crystal; symmetry; system; method; remark; result
H-transfer step from adsorbed HCHO to the Rh(211) surface, HCHO* → HCO* + H*; -; -; rev-vdW-DF2; -; "C-H distance in the transition state (breaking bond) 1.52 Å; magnitude of the transition state's imaginary frequency (rigid slab) 631 cm-1; net Bader charge on the adsorbate in the transition state -0.26 e; zero-point correction to the forward barrier -0.11 eV"
the gas-phase ligand exchange MoOF4 + AlCl3 → MoOClF3 + AlCl2F; -; -; r²SCAN-D4//ωB97X-D3(BJ); not checked against measurements; reaction enthalpy at 298 K -4.0 kJ/mol
monoclinic HfO2; P2_1/c, No. 14; fluorine-nitrogen pair (F_O–N_O), charge -1, spin 1/2, on the O site with 4 Hf at a mean 2.20 Å and the O site with 3 Hf at a mean 2.08 Å, about C1 symmetry, nucleus: F with 3 Hf at 2.17 to 2.29 Å, part of the defect, 2.17 Å from the atom with the most spin; PBEsol on HSE06 geometries; in a test radical the isotropic part was over 25% off the all-electron value; "isotropic ¹⁹F hyperfine coupling a 11.7 MHz; axial ¹⁹F hyperfine coupling b (A∥ = a + 2b) 6.06 MHz"
a-Al2O3 functionalized with OH at 7.2 groups/nm²; -; "Al atom (in C6H19AlN3; bonded to 3 N, and to O of the surface) of reacted Al(NMe2)3 (turned into C6H19AlN3 (with H from the slab, on Al and O)), areal coverage of 0.90 per square nanometer"; r²SCAN ΔSCF on r²SCAN+rVV10 geometries; "its lab check passed, but had no case like this; one small patch, and a learned potential made the glass; the surface is metastable, as it has a lower form; other products may be lower"; "core-level Al 2p3/2 binding-energy shift (relative to the substrate's own line) 0.06 eV; initial-state part of the Al 2p3/2 shift (relative to the substrate's own line) 0.09 eV; final-state (screening) part of the Al 2p3/2 shift (relative to the substrate's own line) -0.03 eV"
I_Co in CoSi(100) (Co/Si-terminated, site depth 0.1 Å); -; iodine relaxes away from the ideal site; r²SCAN+rVV10 on rescaled rev-vdW-DF2 geometries; "the same calculation in rev-vdW-DF2 missed its lab check on pure metals; the slab may have a lower magnetic state; the clean slab may be magnetic; metastable, as the impurity lies lower away from the site"; substitution energy (I taken from gaseous HI minus ½ H2, Co returned to ferromagnetic solid Co) -0.48 eV
a-Si3N4 surface bearing 4.3 NH2 groups and 4.3 NH groups per nm²; -; reaction N-H* + SnCl4 → N-SnCl3* + HCl, supercell area 1.16 nm², p_gas = 10 Pa; transition-state theory on HSE06-D3(BJ)//r²SCAN+rVV10; "r2SCAN+rVV10 missed its lab check on sticking probabilities; its edge-sharing tetrahedra may be unusually reactive; one patch of a glass that a learned potential made; the saddle may be that of another motion; the slab has a lower form"; "Arrhenius activation energy of the reaction from the adsorbed state (250 °C) 0.65 eV; log10 of the rate constant of the reaction from the adsorbed state in s⁻¹ (250 °C) 7.2; log10 of the reverse rate constant in s⁻¹ (250 °C) 12.8; log10 of the reaction probability per collision (250 °C) 0.0"
Co; P6_3/mmc, No. 194; vacancy-trapped hydrogen, ferromagnetic, equilibrium vacancy concentration, p(H2) = 1 bar, assuming no compound formation; r²SCAN on rescaled RPBE geometries; "not checked against measurements; this functional tends to overestimate metals' moments"; "log10 of the solubility in H atoms per host atom (100 °C) -25.8; log10 of the solubility in H atoms per host atom (400 °C) -15.4; log10 of the solubility in H atoms per host atom (800 °C) -10.5"
entrance-channel complex of the gas-phase MoCl4 + CH3OH → MoH(CH3O)Cl4 oxidative addition; -; in the S = 1 spin state; ωB97X-D3(BJ); -; "O-H distance (bond that the reaction breaks) 0.97 Å; O-H Mayer bond order (bond that the reaction breaks) 0.94; Mo-O distance (bond that the reaction forms) 2.26 Å; Mo-O Mayer bond order (bond that the reaction forms) 0.28; Mo-H distance (bond that the reaction forms) 2.76 Å; Mo-H Mayer bond order (bond that the reaction forms) 0.00"